First-principles data

DSH gives W-site Bi (Bi_W) in trigonal Mo₃WSe₇Te in No. 156 (on 1 of 4 sublattice sites) (remark: doubtful) a total magnetic moment per cell of 1 Bohr magnetons. PBEsol predicts that neutral antisite P on the In sublattice (P_In) (site 2 of 3) in orthorhombic AlInPSb in No. 25 (supercell size: 24 atoms) (remark: doubtful) has a total magnetic moment per cell of 0.140 Bohr magnetons and a largest single-site spin moment (m_max) of 0.017 Bohr magnetons. PBEsol predicts that a neutral Ca vacancy in Sr2CaMoN4 in Pmn21 (32-atom cell) has a total magnetic moment per cell of 2 Bohr magnetons and a largest single-site spin moment (m_max) of 0.205 Bohr magnetons. r2SCAN+rVV10 gives Ta substituting for Zr (site 4 of 4) in Sr4Zr4O11 in P1 (1 in 8) (remark: doubtful: the moment doesn't fit the electron count, so bands are partly filled on this k-mesh) a total magnetic moment per cell of 0.571 Bohr magnetons and a largest single-site spin moment (m_max) of 0.105 Bohr magnetons. r2SCAN+D3(BJ) predicts that Ga-site Co (Co_Ga) in hexagonal GaTe (on 1 of 16 sublattice sites) has a total magnetic moment per cell of 2.002 Bohr magnetons and a largest single-site spin moment (m_max) of 1.983 Bohr magnetons. HSE06 gives Hg substituting for In (site 2 of 3) in In2PAs in I212121 (1 in 16) (remark: doubtful) a total magnetic moment per cell of 0.000 Bohr magnetons and a largest single-site spin moment (m_max) of 0.000 Bohr magnetons. r2SCAN gives Co-site Ir (Ir_Co) (site 3 of 4) in trigonal ordered Ta₀.₇₅Nb₀.₂₅Co₂ in No. 156 (on 1 of 24 sublattice sites) (remark: doubtful) a total magnetic moment per cell of 40.49 Bohr magnetons. WC predicts that N-site Si (Si_N) (site 1 of 4) in monoclinic Ti₅HfN₄O₆ in No. 8 (on 1 of 12 sublattice sites) has a total magnetic moment per cell of 1 Bohr magnetons and a largest single-site spin moment (m_max) of 0.436 Bohr magnetons.